Computed values

formula; system; theory; remark; result
rutile TiO2 supercell (16 formula units) containing 1 oxygen vacancy and 2 Al substituting for Ti; lowest arrangement found, (110) film at -1% biaxial strain, space group Fmm2; r²SCAN+rVV10; "not checked against measurements; the rutile cell can't hold a distortion that may lower it; for one orientation of the dopants"; "mean bond length of Al 1.889 Å; shortest bond of Al 1.856 Å; effective coordination number of Al 6; largest displacement of Al from its ideal site 0.07 Å; mean bond length of Ti 1.925 Å; shortest bond of Ti 1.745 Å"
180° DW on (11-20) in wurtzite-type Al0.500Mg0.250Ti0.250N; armchair inversion domain wall, one random 240-site supercell; r²SCAN+rVV10; -; "mean bond length of Al (inside a domain) 1.905 Å; mean bond length of Mg (inside a domain) 2.054 Å; mean bond length of Ti (inside a domain) 1.931 Å; mean bond length of Al (at the wall) 1.900 Å; mean bond length of Mg (at the wall) 2.056 Å; mean bond length of Ti (at the wall) 1.927 Å"
rutile-phase TiO2 containing 1 Al in place of Ti and 1 Cl in place of O per 8 formula units; lowest-energy configuration in the search, zero-stress geometry, symmetry Cm; r²SCAN+rVV10; not checked against measurements; "mean bond length of Al 1.909 Å; shortest bond of Al 1.833 Å; effective coordination number of Al 5.3; largest displacement of Al from its ideal site 0.20 Å; mean bond length of Ti 1.935 Å; shortest bond of Ti 1.793 Å"
180° DW on (10-10) in wurtzite-type Al0.667Mg0.167Si0.167N; IDB* boundary (zigzag), random-alloy model with 216 sites, one configuration only; r²SCAN+rVV10; -; "mean bond length of Al (inside a domain) 1.895 Å; mean bond length of Mg (inside a domain) 2.029 Å; mean bond length of Si (inside a domain) 1.782 Å; mean bond length of Al (at the wall) 1.888 Å; mean bond length of Mg (at the wall) 2.030 Å; mean bond length of Si (at the wall) 1.771 Å"
180° DW on (10-10) in wurtzite-type Al0.833Y0.083B0.083N; IDB* boundary (zigzag), random-alloy model with 216 sites, one configuration only; r²SCAN+rVV10; -; "mean bond length of Al (inside a domain) 1.898 Å; mean bond length of Y (inside a domain) 2.218 Å; mean bond length of B (inside a domain) 1.583 Å; mean bond length of Al (at the wall) 1.891 Å; mean bond length of Y (at the wall) 2.258 Å; mean bond length of B (at the wall) 1.524 Å"
180° DW on (11-20) in wurtzite-type Al0.583Ga0.417N; armchair inversion domain wall, one random 240-site supercell; r²SCAN+rVV10; -; "mean bond length of Al (inside a domain) 1.891 Å; mean bond length of Ga (inside a domain) 1.942 Å; mean bond length of Al (at the wall) 1.884 Å; mean bond length of Ga (at the wall) 1.937 Å"
rutile TiO2 supercell (8 formula units) containing 1 oxygen vacancy and 2 Al substituting for Ti; most stable configuration found, (110)-oriented film pseudomorphic on SnO2, P1 symmetry; r²SCAN+rVV10; not checked against measurements; "mean bond length of Al 1.916 Å; shortest bond of Al 1.819 Å; effective coordination number of Al 5.3; largest displacement of Al from its ideal site 0.37 Å; mean bond length of Ti 1.902 Å; shortest bond of Ti 1.763 Å"
180° DW on (10-10) in wurtzite-type Al0.667Zn0.167Ti0.167N; IDB* boundary (zigzag), random-alloy model with 216 sites, one configuration only; r²SCAN+rVV10; -; "mean bond length of Al (inside a domain) 1.895 Å; mean bond length of Zn (inside a domain) 2.028 Å; mean bond length of Ti (inside a domain) 1.927 Å; mean bond length of Al (at the wall) 1.891 Å; mean bond length of Zn (at the wall) 2.021 Å; mean bond length of Ti (at the wall) 1.938 Å"
180° DW on (21-30) in wurtzite-type AlP; kinked IDB*, kink spacing 2½ cells, migrating by kink motion, -3% biaxial strain perpendicular to the polar axis; r²SCAN+rVV10; -; "mean bond length of Al (inside a domain) 2.334 Å; mean bond length of Al (at the wall) 2.324 Å; mean bond length of Al (at the moving wall's transition state) 2.319 Å"
180° DW on (10-10) in wurtzite-type Al0.741Mg0.130Ti0.130N; IDB* boundary (zigzag), random-alloy model with 216 sites, one configuration only; r²SCAN+rVV10; -; "mean bond length of Al (inside a domain) 1.897 Å; mean bond length of Mg (inside a domain) 2.045 Å; mean bond length of Ti (inside a domain) 1.928 Å; mean bond length of Al (at the wall) 1.892 Å; mean bond length of Mg (at the wall) 2.047 Å; mean bond length of Ti (at the wall) 1.926 Å"
180° DW on (10-10) in wurtzite-type Al0.926Zn0.037Hf0.037N; IDB* boundary (zigzag), random-alloy model with 216 sites, one configuration only; r²SCAN+rVV10; -; "mean bond length of Al (inside a domain) 1.893 Å; mean bond length of Zn (inside a domain) 2.022 Å; mean bond length of Hf (inside a domain) 2.028 Å; mean bond length of Al (at the wall) 1.888 Å; mean bond length of Zn (at the wall) 2.032 Å; mean bond length of Hf (at the wall) 2.026 Å"
180° DW on (10-10) in wurtzite-type Al0.917Y0.083N; IDB* boundary (zigzag), random-alloy model with 216 sites, one configuration only; r²SCAN+rVV10; -; "mean bond length of Al (inside a domain) 1.901 Å; mean bond length of Y (inside a domain) 2.184 Å; mean bond length of Al (at the wall) 1.896 Å; mean bond length of Y (at the wall) 2.248 Å"
rutile-phase TiO2 containing 1 Al in place of Ti and 1 F in place of O per 8 formula units; most stable configuration found, (101)-oriented film pseudomorphic on SnO2, P1 symmetry; r²SCAN+rVV10; "not checked against measurements; for one orientation of the dopants"; "mean bond length of Al 1.920 Å; shortest bond of Al 1.868 Å; effective coordination number of Al 5.7; largest displacement of Al from its ideal site 0.02 Å; mean bond length of Ti 1.941 Å; shortest bond of Ti 1.768 Å"
the 180° domain wall on (11-20) in wurtzite Al0.500Mg0.250Zr0.250N; the armchair inversion boundary, one random arrangement of 240 sites; r²SCAN+rVV10; -; "mean bond length of Al (inside a domain) 1.917 Å; mean bond length of Mg (inside a domain) 2.076 Å; mean bond length of Zr (inside a domain) 2.101 Å; mean bond length of Al (at the wall) 1.913 Å; mean bond length of Mg (at the wall) 2.090 Å; mean bond length of Zr (at the wall) 2.099 Å"
180° DW on (10-10) in wurtzite-type Al0.917Yb0.083N; IDB* boundary (zigzag), random-alloy model with 216 sites, one configuration only; r²SCAN+rVV10; -; "mean bond length of Al (inside a domain) 1.899 Å; mean bond length of Yb (inside a domain) 2.148 Å; mean bond length of Al (at the wall) 1.894 Å; mean bond length of Yb (at the wall) 2.187 Å"
rutile TiO2 supercell (16 formula units) containing 1 oxygen vacancy and 2 Al substituting for Ti; most stable configuration found, (110)-oriented film pseudomorphic on MoO2, C2 symmetry; r²SCAN+rVV10; "not checked against measurements; the rutile cell can't hold a distortion that may lower it; for one orientation of the dopants"; "mean bond length of Al 1.840 Å; shortest bond of Al 1.802 Å; effective coordination number of Al 4.9; largest displacement of Al from its ideal site 0.31 Å; mean bond length of Ti 1.916 Å; shortest bond of Ti 1.723 Å"
perovskite cell of 8 SrTiO3 units with co-substitution of 2 Sr by Y and 2 Ti by Al; one SQS realization, zero-stress geometry, s.g. P1; r²SCAN+rVV10; not checked against measurements; "mean bond length of Al 1.921 Å; shortest bond of Al 1.904 Å; effective coordination number of Al 6; largest displacement of Al from its ideal site 0.05 Å; largest displacement of O from its ideal site 0.53 Å"
180° DW on (11-20) in wurtzite-type Al0.917Y0.083N; armchair inversion domain wall, one random 240-site supercell; r²SCAN+rVV10; -; "mean bond length of Al (inside a domain) 1.901 Å; mean bond length of Y (inside a domain) 2.200 Å; mean bond length of Al (at the wall) 1.894 Å; mean bond length of Y (at the wall) 2.234 Å"
the 180° domain wall on (10-10) in wurtzite AlN; the zigzag inversion boundary IDB*, at +4% biaxial strain across the polar axis; r²SCAN+rVV10; -; "mean bond length of Al (inside a domain) 1.927 Å; mean bond length of Al (at the wall) 1.925 Å; mean bond length of Al (at the moving wall's transition state) 1.939 Å"
rutile TiO2 supercell (8 formula units) containing 1 oxygen vacancy and 2 Al substituting for Ti; lowest-energy config. found, (001) film, ε_biaxial = +2%, SG Cm; r²SCAN+rVV10; not checked against measurements; "mean bond length of Al 1.884 Å; shortest bond of Al 1.779 Å; effective coordination number of Al 5.4; largest displacement of Al from its ideal site 0.29 Å; mean bond length of Ti 1.931 Å; shortest bond of Ti 1.740 Å"
defective TiO2 (structure type α-PbO2) with 1 O missing and 2 Ti substituted by Al in 12 f.u.; space group P1, fully optimized lattice, most stable atomic arrangement found; r²SCAN+rVV10; "not checked against measurements; the α-PbO2-type cell's phonons weren't tested"; "mean bond length of Al 1.906 Å; effective coordination number of Al 5.9; mean bond length of Ti 1.922 Å; effective coordination number of Ti 5.2"